{"compound": "HfCo2", "space_group": "Fd-3m, no. 227", "system": "neutral cobalt vacancy, 24-atom host supercell, Hf-rich regime", "method": "SCAN", "remark": "doubtful: it includes the strain energy of another functional's geometry", "defect formation enthalpy ΔHf [eV]": 0.2}
{"compound": "(11-20) SrPtGa surface", "space_group": "P-6m2, no. 187", "system": "thickness t = 6.5 Å", "method": "PET-OMAD-S (machine-learned potential)", "surface energy per unit area [J m⁻²]": 0.9}